Crystal, Space group, Method, Result, measured
Ho2NiPd2Sb2, P-4m2, DFT (PBEsol), theoretical density 10.36 g/cc; electronic DOS g(E_F) 0.19 per eV per atom, -
ZrP, Fm-3m, r2SCAN+rVV10, theoretical density 5.52 g/cc; cohesive energy of the solid 6.29 eV per atom; electronic DOS g(E_F) 0.448 per eV per atom, "density = 5.43 g/cm³ (α, X-ray)"
RbPbBiF6, Cmcm, r2SCAN meta-GGA, theoretical density 6.50 g/cc; energy relative to competing phases 26 meV/atom; cohesive energy of the solid 3.91 eV per atom, -
GdFeO3-type BaZrS3, -, r2SCAN+rVV10, theoretical density 4.43 g/cc; cohesive energy of the solid 5.65 eV per atom, -
TmCu4Ag, F-43m, r2SCAN meta-GGA, theoretical density 10.16 g/cc; energy relative to competing phases -45 meV/atom; electronic DOS g(E_F) 0.57 per eV per atom, -
CaAuBi, P4/nmm, r2SCAN+rVV10, theoretical density 9.28 g/cc; cohesive energy of the solid 3.52 eV per atom; electronic DOS g(E_F) 0.182 per eV per atom, -
ordered ZrI0.25Cl0.75, Pm, optB86b-vdW, theoretical density 5.07 g/cc; energy relative to competing phases 22 meV/atom; electronic DOS g(E_F) 0.17 per eV per atom, -
Rb2U2O7, P21/c, r2SCAN meta-GGA, theoretical density 6.41 g/cc; energy relative to competing phases 12 meV/atom; cohesive energy of the solid 5.99 eV per atom, -
EuNi2Sb2, I4/mmm, r2SCAN meta-GGA, theoretical density 8.30 g/cc; energy relative to competing phases 24 meV/atom; cohesive energy of the solid 3.91 eV per atom; electronic DOS g(E_F) 0.56 per eV per atom, -
Ruddlesden-Popper Sr2TiO4, -, r2SCAN meta-GGA, theoretical density 5.01 g/cc; energy relative to competing phases -11 meV/atom; cohesive energy of the solid 6.15 eV per atom, density = 4.7 g/cm³
ZrMoRu2As2, Pmn21, DFT (PBEsol), theoretical density 9.79 g/cc; electronic DOS g(E_F) 0.65 per eV per atom, -
MoReP, Pnma, r2SCAN meta-GGA, theoretical density 12.39 g/cc; cohesive energy of the solid 5.78 eV per atom; electronic DOS g(E_F) 0.507 per eV per atom, -
SmPdAu2, Pmmn, r2SCAN meta-GGA, theoretical density 13.86 g/cc; energy relative to competing phases 11 meV/atom; electronic DOS g(E_F) 0.32 per eV per atom, -
Pd6As2Te, P-62m, DFT (PBEsol), theoretical density 10.61 g/cc; electronic DOS g(E_F) 0.63 per eV per atom, -
inverse spinel Mg2SnO4, Imma, r2SCAN meta-GGA, theoretical density 4.76 g/cc; energy relative to competing phases 10 meV/atom; cohesive energy of the solid 5.08 eV per atom, "Mg2SnO4 (spinel, Fd-3m): density = 4.864 g/cm³ (X-ray density)"
Heusler YPd2Sb, -, r2SCAN meta-GGA, theoretical density 9.05 g/cc; energy relative to competing phases 118 meV/atom; cohesive energy of the solid 4.61 eV per atom; electronic DOS g(E_F) 0.29 per eV per atom, -
antiperovskite Ni3CdN, -, r2SCAN+rVV10, theoretical density 9.13 g/cc; energy relative to competing phases -116 meV/atom; cohesive energy of the solid 4.30 eV per atom; electronic DOS g(E_F) 0.49 per eV per atom, -
Au3InBi, Pm, r2SCAN+rVV10, theoretical density 14.26 g/cc; energy relative to competing phases 42 meV/atom; cohesive energy of the solid 3.40 eV per atom; electronic DOS g(E_F) 0.29 per eV per atom, -
Cu2ZrGeS4, Pm, r2SCAN meta-GGA, theoretical density 4.68 g/cc, -
Tm3Ni2In4, P-6, r2SCAN meta-GGA, theoretical density 9.59 g/cc; energy relative to competing phases -35 meV/atom; electronic DOS g(E_F) 0.31 per eV per atom, -
TiS2, Immm, DFT (PBE), theoretical density 3.85 g/cc; energy relative to competing phases 152 meV/atom; cohesive energy of the solid 4.95 eV per atom; electronic DOS g(E_F) 0.30 per eV per atom, "TiS2 (CdI2 type, P-3m1): cohesive energy = 326.2 kcal/mol; TiS2 (P-3m1): density = 3.22 g/cm³ (approximate)"
rutile TaO2, -, r2SCAN meta-GGA, theoretical density 10.07 g/cc; energy relative to competing phases 84 meV/atom; cohesive energy of the solid 7.35 eV per atom; electronic DOS g(E_F) 0.37 per eV per atom, "density = 10 g/cm³ (tetragonal, 298 K)"
NaNbO2, P63/mmc, r2SCAN meta-GGA, theoretical density 5.64 g/cc; energy relative to competing phases -88 meV/atom; cohesive energy of the solid 5.76 eV per atom, -
YCuAs2, I4/mmm, r2SCAN meta-GGA, theoretical density 6.70 g/cc; energy relative to competing phases 15 meV/atom; cohesive energy of the solid 4.36 eV per atom; electronic DOS g(E_F) 0.19 per eV per atom, -